When GeSn2N4 (P2_1/m, no. 11) (uniaxial strain ∥ [001]: +1%) is calculated with AM05 (remark: doubtful: the gap is so narrow that the bands may be inverted), the hole mass (harmonic mean over directions) is 3.768 m_e.

We ran PBEsol on MgZnIn4O8 (F-43m, no. 216) (remark: doubtful) and found that its hole mass (harmonic mean over directions) is 1.670 m_e.

When Pb2ScTaO6 (P4/mmm) is calculated with PBE (remark: doubtful), the hole mass (harmonic mean over directions) is 0.475 m_e.

When La2Cl3Br3 (Pm, no. 6) (shear strain of +3.6% between the [010] and [001] directions) is calculated with PBEsol, the hole mass (harmonic mean over directions) is 0.845 m_e, the energy relative to the unstrained cell is 2.867 meV/atom and the shear stress is 0.917 GPa.